Calculated properties

* amorphous GeS2, reaction Ge-S + H2O → Ge-OH + H-S of one molecule with one Ge-S bond, at one 2.23 Å bond picked as typical, with the attacked Ge bonded to 4 S, and the leaving S to 2 Ge at an angle of 109° to the bond, in the product: r2SCAN+rVV10 (remark: a learned potential made the glass) Ge(attacked)–S(leaving) distance 3.70 angstrom, distance between the attacked Ge and the O of the molecule 1.79 angstrom, O–H distance (O from the molecule, H the transferred atom) 2.05 angstrom, interatomic distance between the departing S and the migrating H 1.35 angstrom